Task: estimate the ωB97M-V//ωB97X-D3(BJ) result for the gas-phase dissociative ionization e⁻ + TeH(NMe2) → Te(NMe2)⁺ + H + 2 e⁻ (remark: not checked against measurements; spin-contaminated).
Answer: thermochemical threshold energy at 0 K 10.03 eV

Q: What does B2GP-PLYP-D3(BJ)//ωB97X-D3(BJ) give for the gas-phase ion-pair formation e⁻ + HfCl3Br → HfCl2Br⁺ + Cl⁻ + e⁻ (remark: not checked against measurements)?
A: The thermochemical threshold energy at 0 K is 9.42 eV.

Task: estimate the ωB97M-V//ωB97X-D3(BJ) result for the gas-phase ion-pair formation e⁻ + ZrPhCl3 → ZrCl3⁻ + Ph⁺ + e⁻ (remark: not checked against measurements; a ground state's spin is unsure).
Answer: thermochemical threshold energy at 0 K 10.07 eV

Q: What does CCSD(T)//ωB97X-D3(BJ) give for the gas-phase ion-pair formation e⁻ + AlCl(PH3) → Al(PH3)⁺ + Cl⁻ + e⁻ (remark: not checked against measurements)?
A: The thermochemical threshold energy at 0 K is 6.86 eV.

Q: What does ωB97M-V//ωB97X-D3(BJ) give for the gas-phase dissociative ionization e⁻ + AsH2I → AsH2 + I⁺ + 2 e⁻ (remark: not checked against measurements)?
A: The thermochemical threshold energy at 0 K is 12.27 eV.

Q: What does ωB97M-V//ωB97X-D3(BJ) give for the gas-phase ion-pair formation e⁻ + TeH(CF3) → TeH⁻ + CF3⁺ + e⁻ (remark: not checked against measurements)?
A: The thermochemical threshold energy at 0 K is 9.13 eV.

Q: What does PBE0-D3(BJ)//ωB97X-D3(BJ) give for the reaction C6F12O(g) + e⁻ → CF3CFC(O)CF2CF3(g) + CF3⁺(g) + 2e⁻ (parent molecule: perfluoro(2-methyl-3-pentanone))?
A: The thermochemical threshold energy at 0 K is 12.14 eV.

Task: estimate the r2SCAN-D4//ωB97X-D3(BJ) result for the reaction TaO2H(g) + e⁻ → Ta(O)H⁻(g) + O(g) (remark: not checked against measurements).
Answer: thermochemical threshold energy at 0 K 6.11 eV

Q: What does B2GP-PLYP-D3(BJ)//ωB97X-D3(BJ) give for SbF(g) + e⁻ → Sb(g) + F⁻(g) (remark: not checked against measurements)?
A: The thermochemical threshold energy at 0 K is 0.76 eV.

Task: estimate the B2GP-PLYP-D3(BJ)//ωB97X-D3(BJ) result for the gas-phase dissociative ionization e⁻ + CrO2Br → CrOBr⁺ + O + 2 e⁻ (remark: not checked against measurements; spin-contaminated; a ground state's spin is unsure).
Answer: thermochemical threshold energy at 0 K 14.66 eV

Task: estimate the r2SCAN-D4//ωB97X-D3(BJ) result for the gas-phase EI fragmentation Y(OH) + e⁻ → [OH]⁺ + Y + 2e⁻ (remark: not checked against measurements; an atom's spin-orbit lowering may be too small).
Answer: thermochemical threshold energy at 0 K 18.27 eV

Task: estimate the r2SCAN-D4//ωB97X-D3(BJ) result for the gas-phase dissociative ionization e⁻ + GaH(NMe2)2 → Ga(NMe2)2 + H⁺ + 2 e⁻ (remark: not checked against measurements).
Answer: thermochemical threshold energy at 0 K 16.94 eV

Q: What does CCSD(T)//ωB97X-D3(BJ) give for the gas-phase dissociative ionization e⁻ + ZrCl(OMe)2 → Zr(OMe)2⁺ + Cl + 2 e⁻ (remark: not checked against measurements)?
A: The thermochemical threshold energy at 0 K is 11.23 eV.

Task: estimate the ωB97M-V//ωB97X-D3(BJ) result for the gas-phase dissociative ionization e⁻ + GaF3(C2H4) → GaF3 + C2H4⁺ + 2 e⁻ (remark: not checked against measurements).
Answer: thermochemical threshold energy at 0 K 10.95 eV

Q: What does r2SCAN-D4//ωB97X-D3(BJ) give for the gas-phase dissociative electron attachment e⁻ + VMe3 → VMe2 + CH3⁻ (remark: not checked against measurements)?
A: The thermochemical threshold energy at 0 K is 2.37 eV.

Q: What does r2SCAN-D4//ωB97X-D3(BJ) give for the gas-phase dissociative ionization e⁻ + Mo(CO)4(PMe3) → Mo(CO)3(PMe3)⁺ + CO + 2 e⁻ (remark: not checked against measurements)?
A: The thermochemical threshold energy at 0 K is 8.92 eV.